Sc$_2$O (scandium oxide) (space group I4$_1$/amd), (110) face, slab thickness = 10.8 Å by HSE06 hybrid DFT → vacuum work function 3.16 eV
BaAu$_3$Ge (barium gold germanide), (100) surface slab, ~12 Å thick, indexed on the ordered crystal's axes by vdW-DF2 → vacuum work function 4.06 eV